First-principles data

Co3HgC in Pm-3m was studied in DFT (PBE), where its magnetic moment per atom equals 0.23 μ_B/atom.

GdVO4 in I4_1/amd ((110)-plane biaxial strain: +2%, cell clamped out of plane) was studied in LAK, where its magnetic moment per atom equals 1.17 μ_B/atom.

spinel HgCr2S4 was studied in LAK, where its magnetic moment per atom equals 0.86 μ_B/atom. When it is measured, the saturation moment per atom is 0.78 μB (spinel, in a saturating field, metamagnetic, spiral order in zero field).

Ca3CoNb2O9 in P1 was studied in DFT (r2SCAN), where its magnetic moment per atom equals 0.20 μ_B/atom.

CsRb2VF7 in P4/mbm was studied in PBE+U, where its magnetic moment per atom equals 0.09 μ_B/atom.

Fe2Ge in P6_3/mmc was studied in DFT (LDA), where its magnetic moment per atom equals 1.07 μ_B/atom.

CrZr4NbN6 in P-3m1 was studied in LAK, where its magnetic moment per atom equals 0.17 μ_B/atom.

Within vdW-DF-cx, BaMnGe in P4/nmm (ε_biax = -0.8% in the (001) plane) is found to have a magnetic moment per atom of 0.00 μ_B/atom.

CuGaO2 in P3m1 was studied in r2SCAN+D3(BJ)-ATM, where its magnetic moment per atom equals 0.04 μ_B/atom.

Sr3RuCrO7 in Amm2 was studied in DFT (r2SCAN), where its magnetic moment per atom equals 0.01 μ_B/atom.

BaPbRu2O6 in P4/nbm was studied in LAK, where its magnetic moment per atom equals 0.41 μ_B/atom.

TiCo3 in I4/mmm was studied in DFT (PBE), where its magnetic moment per atom equals 0.76 μ_B/atom.

Within PBE+D3(BJ), CoI2 in P4/mmm (remark: not the ground state) is found to have a magnetic moment per atom of 0.74 μ_B/atom.

Fe3Pt2Ni3 in P-4m2 was studied in DFT (PBEsol), where its magnetic moment per atom equals 1.41 μ_B/atom.

Within DFT (PBE), NbFeGe in Ima2 is found to have a magnetic moment per atom of 0.00 μ_B/atom.

Within rev-vdW-DF2, MnPSe3 in R-3 (sheared by +1.5% between the [11-20] and [1-100] axes) is found to have a magnetic moment per atom of 0.00 μ_B/atom.

CsNiCl3 in P63/mmc (-1.2% uniaxial strain along [0001]) was studied in DFT (r2SCAN), where its magnetic moment per atom equals 0.40 μ_B/atom.

L10 CoNi in P4/mmm was studied in DFT (PBEsol), where its magnetic moment per atom equals 1.13 μ_B/atom. As measured, CoNi (Fm-3m) has a saturation moment per atom of 1.2 μB (extrapolated to 0 K and infinite field, magnetic induction).

Tl2CrF5 in Cmcm was studied in PBE+U, where its magnetic moment per atom equals 0.00 μ_B/atom.

Co2PtMn in Pmmm was studied in LAK (remark: not the ground state), where its magnetic moment per atom equals 1.91 μ_B/atom.

Within PBE+U, MnS2O6 in P2_1/c is found to have a magnetic moment per atom of 0.00 μ_B/atom.

TiRhAl2 in I4/mmm was studied in DFT (PBE), where its magnetic moment per atom equals 0.32 μ_B/atom.

Within HSE06@PBE, K3MoCl6 in Fm-3m is found to have a magnetic moment per atom of 0.30 μ_B/atom.

TiTaO4 in I-4m2 was studied in DFT (PBEsol), where its magnetic moment per atom equals 0.13 μ_B/atom.